{"formula": "Sc9In3N2", "sg": "P-3m1", "case": "Bi substituting for In (site 2 of 2), 1 in 6", "xc": "HSE06 hybrid DFT", "density of states within about 0.4 eV of the Fermi energy [states/eV per atom]": 0.684}
{"formula": "TiZrHf2AsS7", "sg": "P1, No. 1", "case": "short dopant–dopant distance", "xc": "rVV10", "remark": "doubtful", "pairwise interaction energy ΔE_int (positive = repulsive) [eV]": -1.258}
{"formula": "Ga3AgPt4Ca2", "sg": "P-4m2, No. 115", "case": "neutral gallium vacancy (8-fold site), 30-site supercell, all Δμ = 0 relative to the elemental phases", "xc": "optB88-vdW", "remark": "doubtful: it includes the strain energy of another functional's geometry", "E_f [eV]": 1.53}
{"formula": "Au2RhY", "sg": "I4/mmm, No. 139", "case": "neutral gold on the rhodium site, 36-site supercell, all Δμ = 0 relative to the elemental phases", "xc": "r2SCAN meta-GGA", "E_f [eV]": -0.36}